1. Al4BAs5 in R3m, rhombohedral: DFT-HSE06 cell volume per atom 21.1 Å³/atom
2. H in I4/mmm, tetragonal, under 1 GPa: DFT (LDA) cell volume per atom 6.7 Å³/atom
3. AlTiZnGa in Pmmm, orthorhombic: DFT-HSE06 cell volume per atom 15.0 Å³/atom
4. SrV2PdO8 in P-3, trigonal: DFT-r2SCAN cell volume per atom 13.4 Å³/atom
5. PdAl2 in Fm-3m, cubic, +3.6% biaxial strain parallel to (001): DFT-HSE06 cell volume per atom 17.7 Å³/atom
6. InGaAlBAs4 in I-4, tetragonal: DFT-r2SCAN cell volume per atom 21.4 Å³/atom
7. Cu6Se3S in R3, rhombohedral: MACE-MPA-0 (machine-learned potential) cell volume per atom 17.0 Å³/atom
8. NiRhAl3 in Cmcm: DFT-r2SCAN cell volume per atom 13.2 Å³/atom
9. NbVRh2Pt2Zn2 in C222, orthorhombic: SOGGA cell volume per atom 14.0 Å³/atom
10. rock-salt BaO in Fm-3m, at 8 GPa: PET-OMAD-S+D3(BJ) (machine-learned potential) cell volume per atom 18.6 Å³/atom
11. ZrCoNiSi2 in I-4m2, tetragonal, uniaxial [001] strain of +2%: DFT-PBEsol cell volume per atom 13.3 Å³/atom
12. In5GaP5Sb in Pmm2, orthorhombic: DFT-r2SCAN cell volume per atom 26.2 Å³/atom